compound; space group; case; expt.; theory; result
Ca1 Cu2 O2; I4₁/amd, No. 141; -1.6% uniaxial strain along [110]; -; r2SCAN; "a-axis length 5.214 Å; unit cell dimension c 9.581 Å; crystallographic density D_x 5.080 g/cc; average nearest-neighbor distance 1.935 Å; shortest Ca–neighbor distance in the first coordination shell 2.283 Å; first-shell Ca bond distance (max.) 2.283 Å"
ordered Si₁.₅Sn₀.₅C; I4̄m2, No. 119; -; -; PBE; "a-axis length 3.061 Å; unit cell dimension c 19.94 Å; crystallographic density D_x 4.035 g/cc; average nearest-neighbor distance 2.083 Å; shortest Si–neighbor distance in the first coordination shell 1.884 Å; first-shell Si bond distance (max.) 1.893 Å"
NaLaMn2O6; P4/mmm; spins ferromagnetic; -; PBEsol; "a-axis length 3.746 Å; unit cell dimension c 7.594 Å; crystallographic density D_x 5.732 g/cc; average nearest-neighbor distance 2.018 Å"
K1 Li1 Nb2 O6; R32, No. 155; at 4 GPa; -; PBEsol; "a-axis length 5.414 Å; unit cell dimension c 13.66 Å; crystallographic density D_x 4.709 g/cc; average nearest-neighbor distance 2.045 Å; shortest Nb–neighbor distance in the first coordination shell 1.957 Å; first-shell Nb bond distance (max.) 1.991 Å"
AlNbO4; P-4m2; -; -; PBE; "a-axis length 3.406 Å; unit cell dimension c 5.227 Å; crystallographic density D_x 5.035 g/cc; average nearest-neighbor distance 1.911 Å"
ordered Sn₀.₅Ge₀.₅O₂; Pmn2₁, No. 31; +1.5% uniaxial strain along [100]; -; PBE; "a-axis length 3.129 Å; unit-cell parameter b 9.283 Å; unit cell dimension c 4.607 Å; crystallographic density D_x 6.338 g/cc; average nearest-neighbor distance 1.963 Å; shortest Sn–neighbor distance in the first coordination shell 2.048 Å"
TiTaGe2Si2; C2; -; -; r2SCAN; "a-axis length 4.897 Å; unit-cell parameter b 8.492 Å; unit cell dimension c 4.981 Å; crystallographic density D_x 7.905 g/cc; average nearest-neighbor distance 2.575 Å; cell angle beta (conventional cell) 119.2 °"
In1 N3 Sc2; C2/m, No. 12; -0.8% biaxial strain in the (001) plane; -; LDA; "a-axis length 10.45 Å; unit-cell parameter b 3.159 Å; unit cell dimension c 9.073 Å; crystallographic density D_x 6.059 g/cc; average nearest-neighbor distance 2.197 Å; shortest N–neighbor distance in the first coordination shell 2.167 Å"
Ge1 Pt3 Si3 Ti1; Pm, No. 6; -2% uniaxial strain along [010]; -; PBEsol; "a-axis length 5.625 Å; unit-cell parameter b 3.497 Å; unit cell dimension c 6.217 Å; crystallographic density D_x 10.73 g/cc; average nearest-neighbor distance 2.447 Å; shortest Ti–neighbor distance in the first coordination shell 2.515 Å"
L12 Pt₃Ga; -; -; a = 3.892 Å (γ', AuCu3 type); PBE; "a-axis length 3.939 Å; crystallographic density D_x 17.80 g/cc; average nearest-neighbor distance 2.785 Å; shortest Ga–neighbor distance in the first coordination shell 2.785 Å; first-shell Ga bond distance (max.) 2.785 Å"
Hf2ZrSe6; P-3m1; -0.8% biaxial strain in the (0001) plane; -; PBE+D3(BJ); "a-axis length 3.692 Å; unit cell dimension c 18.25 Å; crystallographic density D_x 7.106 g/cc; average nearest-neighbor distance 2.667 Å; shortest Zr–neighbor distance in the first coordination shell 2.677 Å; first-shell Zr bond distance (max.) 2.677 Å"
Mo2 Nb2 S5 Se3; P3m1, No. 156; +2.4% biaxial strain in the (0001) plane; -; r²SCAN+D3(BJ); "a-axis length 3.371 Å; unit cell dimension c 24.81 Å; crystallographic density D_x 5.271 g/cc; average nearest-neighbor distance 2.498 Å; shortest S–neighbor distance in the first coordination shell 2.453 Å; first-shell S bond distance (max.) 2.461 Å"
C3 Mo1 Si2; P3m1, No. 156; +0.5% biaxial strain in the (0001) plane; -; PBEsol; "a-axis length 3.103 Å; unit cell dimension c 16.13 Å; crystallographic density D_x 4.648 g/cc; average nearest-neighbor distance 1.916 Å; shortest Si–neighbor distance in the first coordination shell 1.873 Å; first-shell Si bond distance (max.) 1.954 Å"
CaGa2HfO6; R-3; at 3 GPa; -; r2SCAN; "a-axis length 5.204 Å; unit cell dimension c 16.31 Å; crystallographic density D_x 5.913 g/cc; average nearest-neighbor distance 1.981 Å; Hf-site bond length averaged over the 6 nearest neighbours 2.076 Å"
Ge1 O5 W1; I4mm, No. 107; -; -; PBEsol; "a-axis length 5.052 Å; unit cell dimension c 8.814 Å; crystallographic density D_x 4.968 g/cc; average nearest-neighbor distance 1.805 Å; shortest Ge–neighbor distance in the first coordination shell 1.812 Å; first-shell Ge bond distance (max.) 1.812 Å"
ordered Ta₀.₂Nb₀.₈N; Cm, No. 8; -3% biaxial strain in the (001) plane; -; r2SCAN; "a-axis length 12.22 Å; unit-cell parameter b 2.862 Å; unit cell dimension c 5.977 Å; crystallographic density D_x 9.932 g/cc; average nearest-neighbor distance 2.168 Å; shortest Nb–neighbor distance in the first coordination shell 2.168 Å"